{"compound": "(0001) trigonal BiAlTeO6 surface", "space_group": "P312", "method": "r²SCAN+rVV10", "ionization energy calculated with the slab's functional [eV]": 5.25, "electron affinity (EA) from the exchange-correlation functional used for the slab [eV]": 2.15}
{"compound": "(0001) ilmenite-type CdGeO3 surface", "method": "DFT-r2SCAN", "ionization energy calculated with the slab's functional [eV]": 5.79, "electron affinity (EA) from the exchange-correlation functional used for the slab [eV]": 3.46}
{"compound": "(001) orthorhombic InOCl surface", "space_group": "Pmmn", "system": "against: CdTe", "method": "r²SCAN+rVV10", "ionization energy calculated with the slab's functional [eV]": 8.08, "electron affinity (EA) from the exchange-correlation functional used for the slab [eV]": 5.05}
{"compound": "Th2COSe", "space_group": "P3m1", "system": "(11-20) surface", "method": "r²SCAN+rVV10", "ionization energy calculated with the slab's functional [eV]": 3.49, "electron affinity (EA) from the exchange-correlation functional used for the slab [eV]": 2.14}
{"compound": "Sc2O3", "space_group": "P-3m1", "system": "(0001) surface", "method": "DFT-r2SCAN", "ionization energy calculated with the slab's functional [eV]": 7.05, "electron affinity (EA) from the exchange-correlation functional used for the slab [eV]": 3.11}
{"compound": "(0001) rhombohedral CdCl2 surface", "space_group": "R-3m", "system": "against: Si", "method": "r²SCAN+rVV10", "ionization energy calculated with the slab's functional [eV]": 8.26, "electron affinity (EA) from the exchange-correlation functional used for the slab [eV]": 4.14}
{"compound": "(0001) trigonal GaAlPSe surface", "space_group": "P-3m1", "method": "r²SCAN+rVV10", "ionization energy calculated with the slab's functional [eV]": 4.71, "electron affinity (EA) from the exchange-correlation functional used for the slab [eV]": 3.37}
{"compound": "(001) tetragonal BiOCl surface", "method": "r²SCAN+rVV10", "ionization energy calculated with the slab's functional [eV]": 7.78, "electron affinity (EA) from the exchange-correlation functional used for the slab [eV]": 4.80}
{"compound": "(11-20) rhombohedral ScAlO3 surface", "space_group": "R3c", "system": "against: InP", "method": "DFT-r2SCAN", "ionization energy calculated with the slab's functional [eV]": 7.33, "electron affinity (EA) from the exchange-correlation functional used for the slab [eV]": 2.07}
{"compound": "(10-14) rhombohedral CdAl2O(BO3)2 surface", "space_group": "R32", "method": "r²SCAN+rVV10", "ionization energy calculated with the slab's functional [eV]": 7.80, "electron affinity (EA) from the exchange-correlation functional used for the slab [eV]": 3.54}
{"compound": "(10-1) monoclinic ThTeF2 surface", "space_group": "P21/m", "method": "r²SCAN+rVV10", "ionization energy calculated with the slab's functional [eV]": 4.75, "electron affinity (EA) from the exchange-correlation functional used for the slab [eV]": 2.98}
{"compound": "(10-10) wurtzite ZnTe surface", "observed": "ZnTe (F-43m): ionisation energy = 5.79 eV; ZnTe (zincblende, F-43m): electron affinity = 3.53 eV", "method": "r²SCAN+rVV10", "ionization energy calculated with the slab's functional [eV]": 5.36, "electron affinity (EA) from the exchange-correlation functional used for the slab [eV]": 3.50}